According to GGA-PBEsol, Lu2ScAlO6 [P4/mmm] has a volume of 11.0 A^3/atom.

At the PET-MAD-S 1.6 (machine-learned potential) level, La2CdS4 [Fd-3m] (1.5 GPa) shows a volume of 28.1 A^3/atom.